DFT results

Q: What does ωB97X-D3(BJ) give for gaseous IrBr3⁻ (doublet, anion of: iridium tribromide) (remark: a ground state's spin is unsure)?
A: The shortest central atom–ligand distance d(Ir–Br) is 2.372 Å, the maximum centre-to-ligand Ir–Br distance is 2.400 Å, the minimum Br-Ir-Br angle is 96 degrees and the widest angle at iridium between two Ir–Br bonds is 168 degrees.